DFT results

compound	symmetry	theory	remark	result
GaInSe2	R3m	PBE0@PBE	doubtful: the step to a band edge, which was taken from another method's bands, may not hold here	calculated band gap 1.22 eV
Y2ScGaN4	R-3m	PBEsol	-	formation energy -1.48 eV per atom